First-principles data

B2GP-PLYP-D3(BJ)//ωB97X-D3(BJ) run on the gas-phase dissociative ionization e⁻ + GeMeF2 → GeF2⁺ + CH3 + 2 e⁻ (remark: not checked against measurements) finished: thermodynamic energy threshold E_thr at 0 K = 12.49 eV